We ran DD-PBE0 on HSE06 geometries on magnesium on the titanium site in rutile titanium dioxide (charge -1, spin 1/2, about Cs symmetry, nucleus: Ti with 6 O at 1.84 to 2.08 Å, 2.08 Å from the atom with the most spin) (remark: this charge is never the stable one) and found that its A_iso(⁴⁷Ti) is 3.07 MHz, its titanium-47 axial hyperfine parameter b, defined by A∥ = a + 2b is -0.17 MHz, its ⁴⁷Ti quadrupolar coupling constant is -20.4 MHz and its integrated spin magnetization in the atom's Voronoi volume is -0.020 electrons.